Simulation summary

solution equilibrium [Fe(H₂O)₆]^3+ + C₆H₄NO₂^- <=> [Fe(C₆H₄NO₂)(H₂O)₄]^2+ + 2 H₂O with water as the solvent, ligand, in any protonation state: picolinate
functional: ωB97M-V/C-PCM//B3LYP-D4 with no outer waters
remark: the same calculation in ωB97M-V/SMD missed its lab check
log K for binding at 25 °C: 28.2

CH3Cl adsorbed on Ru(0001)
functional: detailed balance with unit sticking on optB88-vdW//rev-vdW-DF2
remark: the same calculation in rev-vdW-DF2 missed its lab check on binding energies
log10(kd/s⁻¹) for desorption at 200 °C: 8.5
log10(kd/s⁻¹) for desorption at 300 °C: 9.6
log10(kd/s⁻¹) for desorption at 400 °C: 10.3

dissociation of adsorbed HCOO into adsorbed CO₂ and H on Rh(211)
functional: rev-vdW-DF2
C–H distance in the transition state, breaking bond: 1.27 angstrom
magnitude of the imaginary frequency at the transition state in the rigid-slab approximation: 358 cm⁻¹
net Bader charge on the adsorbate in the activated complex: -0.63 e
ZPE correction to the forward barrier: -0.17 eV

Si–O bond cleavage in the silicon oxynitride cluster model Si(OSiH₃)₂(NH₂)-OSiH₃ by H₃PO₄ in aqueous solution, microsolvated by 3 extra waters, 1 mol/L etchant, associative route
functional: ωB97M-V/C-PCM//B3LYP-D4
remark: this method missed its lab check; probably overstates the barrier, as another protonated group would leave first
ΔG‡(25 °C, largest rise from reactants or any earlier minimum): 55.0 kJ mol⁻¹
log10 of the per-bond transition state theory rate in s⁻¹ at 25 °C in 1 M etchant: 3.2

dissociative electron capture by gaseous Si₂H₅ to give SiH₃SiH⁻ and atomic hydrogen
functional: B2GP-PLYP-D3(BJ)//ωB97X-D3(BJ)
remark: not checked against measurements
thermochemical threshold at 0 K: 1.47 eV

dissociation of rearranged Hf(CF₃)Cl₃⁺ into Hf(CF₃)Cl₂ and Cl⁺ in the gas phase
functional: ωB97M-V//ωB97X-D3(BJ)
remark: not checked against measurements
D(0 K): 8.57 eV

WGe2 (Pnma), r2SCAN structure, axes b < a < c
functional: r2SCAN with spin–orbit coupling
G/A (ballistic) across (111): 0.0962 ×10¹⁵ S/m²

180° DW on (110) in o-HfO₂ (Pca21), with the tetragonal pattern kept and the polar layers in register
functional: HSE06 on r2SCAN+rVV10 geometries
remark: not checked against measurements
calculated bandgap energy (of a single domain, on the supercell's k-mesh): 6.1 eV
calculated bandgap energy (with the walls, on the supercell's k-mesh): 6.1 eV
valence-band edge shift with respect to the single domain: 0.07 eV
ΔE_CBM (vs. single domain): 0.02 eV

amorphous phase of InGaZnO₄ (270 K/ps quench), In atom (bonded to 4 O and 1 H; to 5 O without the defect; 2.23 Å from the defect) at an O vacancy holding one H (charge +1; as H on metal; the missing O was bonded to 2 In, 1 Ga and 1 Zn; nearest metals Ga at 1.8 Å, In at 2.2 Å, In at 2.3 Å, Zn at 2.4 Å and In at 3.6 Å)
functional: r²SCAN
remark: not checked against measurements; a learned potential made the glass; without the cell's charged background, about 0.2 eV higher per unit of positive charge; with the core hole its sign may differ
In 1s XPS binding energy shift (initial-state approximation) referenced to the mean of all In sites in the defect-free film: 0.51 eV
initial-state contribution to the In 1s binding energy shift, referenced to the same atom with no defect present: 0.55 eV

amorphous SiO₂ with 4.1 OH per 100 Å² of surface, reaction O-H* + Hf(OiPr)4 → O-Hf(OiPr)3* + iPrOH (Hf(OiPr)4 = tetraisopropoxohafnium) at a full inhibitor layer of acetic acid (bound by AcOH + OH* → C2H3O2* + H2O; 3.4 per nm²), 1.45 nm² surface unit cell, gas-phase pressure of 10 Pa
functional: transition-state theory on rev-vdW-DF2//r2SCAN+rVV10
remark: not checked against measurements; from a constrained structure, not a true saddle; one patch of a glass that a learned potential made; the slab has a lower form; the true top may be higher; with estimated vibrations
Arrhenius parameter Ea for the rate constant from the adsorbed state at 250 °C: 0.83 eV
log10 of the rate constant from the adsorbed state in s⁻¹ at 250 °C: 6.1
log10 of the backward rate constant (s⁻¹) at 250 °C: 9.5
log10 of the reactive sticking coefficient at 250 °C: -4.9

atomic O on the ferromagnetic Ni(111) surface, oxygen in the energetically favored site, area density 2.1 nm⁻²
functional: rev-vdW-DF2
vertical offset of O above the highest atoms of the clean substrate: 1.18 angstrom
nearest-neighbor O–Ni distance: 1.83 angstrom
O Bader charge: -0.81 e
change in the slab's magnetic moment: -0.3 μB

the gas-phase reaction SnMe3(OEt) → SnMe3 + OEt
functional: a collision-limit estimate on PBE0-D3(BJ)
remark: not checked against measurements
log10(k∞,max/s⁻¹) at 200 °C: -16.2
log10(k∞,max/s⁻¹) at 300 °C: -9.9
log10(k∞,max/s⁻¹) at 400 °C: -5.5

amorphous Ga-Zn oxide (Ga:Zn = 5:1), Ga atom (neighbours O at 1.86, 1.92, 1.92, 1.94 and 2.02 Å; nearest metal Ga at 2.82 Å; 4.04 Å from the defect) at interstitial H (charge 0; as H on metal; nearest metals Ga at 2.0 Å, Ga at 2.4 Å, Ga at 2.9 Å, Ga at 3.0 Å and Ga at 3.0 Å)
functional: r²SCAN
remark: a learned potential made the glass; this method's Ga and In couplings were 30 to 70% too small in two measured radicals; the isotropic part lacks core polarization; this form is never the stable one in HSE06
isotropic component of the ⁶⁹Ga hyperfine coupling tensor: 22.8 MHz
⁶⁹Ga principal HFCC (smallest in magnitude): 20.4 MHz
principal ⁶⁹Ga HFCC (middle in magnitude): 20.8 MHz
largest-magnitude principal value of the ⁶⁹Ga hyperfine tensor: 27.2 MHz

the reaction C2H2* + O* → CHC* + OH* on Co(0001)
functional: r2SCAN+rVV10//rev-vdW-DF2
remark: the same calculation in rev-vdW-DF2 missed its lab check
E_act vs. separately adsorbed reactants: 1.37 eV

one Na atom adsorbed on 6% biaxially tensile-strained free-standing pristine monolayer 1H-MoS₂, adatom at its adsorption site, supercell with 81 sheet atoms
functional: HSE06+rVV10 on r2SCAN+rVV10 geometries
remark: the spin state depends on the k-mesh
E_HOMO − E_vac (atom side): -4.99 eV
LUMO energy relative to the vacuum level on the atom's side: -4.55 eV

AlN (wurtzite, P6_3mc), (0001) epitaxial film, in-plane biaxial strain +3%
functional: r2SCAN+rVV10
remark: the same calculation in HSE06 missed its lab check
calculated bandgap energy: 4.3 eV